Formula, Space group, System, Functional, Remark, Formation energy per atom [eV/atom]
In3Au2Co, P3m1, -, GGA-PBE, doubtful: it includes the strain energy of another functional's geometry, 0.17
YSc2Al2N5, R3m, R3m order with 10% unlike pairs, PET-OMAD-S (machine-learned potential), -, -1.63